First-principles data

KLaC2O6 (space group Cm), +3% biaxial strain in the (001) plane by PET-MAD-S 1.6 (machine-learned potential) → V/N 13.8 A^3/atom
In5AlP4As2 (space group Cm) by DFT (PBEsol) → compression modulus 66 GPa
NaTlF4 (space group R-3m) by DFT-LDA → compression modulus 73 GPa
HfSSe, isolated sheet by DFT-LDA → ionisation energy 5.87 eV
La2FeP2Se (space group P-6m2) by DFT (PBEsol) → near-Fermi-level density of states (DOS, window half-width ≈ 0.2 eV) 0.637 states/eV per atom, DOS spin polarization near EF -99.50 %, maximum local spin moment 3.250 μ_B
Ga2AlSb3 (space group P3m1) by r2SCAN meta-GGA → electron effective mass m* 0.12 m_e
In2TeSe (space group R3m) by r2SCAN+D3(BJ) → electron effective mass m* 0.11 m_e
InGaAsSb (space group Pmm2) by SevenNet-0 (machine-learned potential) → V/N 29.8 A^3/atom
CsCl-type CsH (space group Pm-3m), +2.25% shear strain between [110] and [001] by revPBE → hole effective mass (harmonic mean over directions) 0.538 m_e
chromium(III) chloride, isolated sheet, +3% biaxial strain in its plane by MACE-MPA-0 (machine-learned potential) → strain energy 10.30 meV per atom, mean in-plane stress (σxx + σyy)/2 (negative in compression) 1.252 N/m
SnPbSeTe (space group P4/mmm) by DFT (PBE) → V/N 31.8 A^3/atom
BiGe2SbS5, isolated sheet, +0.75% biaxial strain in its plane by HSEsol → calculated minimum direct band gap 1.097 eV
TiV3O8 (space group P2/m), +1% biaxial strain in the (001) plane by AM05 → calculated band gap Eg 0.00 eV
CuPt-ordered Ga2AsSb (space group R3m), -1.5% uniaxial strain along [0001] by r2SCAN meta-GGA (remark: doubtful) → near-Fermi-level density of states (DOS, window half-width ≈ 0.2 eV) 0.011 states/eV per atom
InGaPSb (space group P3m1), +2% biaxial strain in the (0001) plane by DFT (PBE) (remark: without LO-TO splitting) → highest-frequency Γ mode without LO–TO splitting 290 cm-1
silicon carbide (space group P-6m2), -1% uniaxial strain along [1-100] by r2SCAN+rVV10 → strain energy 2.167 meV per atom, stress along the uniaxial loading direction (positive for tension) -4.914 GPa